Computed values

- Y13Lu3O24 [No. 1]: DFT (r2SCAN) C24 -0.2 GPa, C25 -0.1 GPa, C26 -9.1 GPa, C34 0.9 GPa, C35 0.3 GPa, C36 9.4 GPa
- CaH2P2O7 [No. 15]: DFT (r2SCAN) C46 10.5 GPa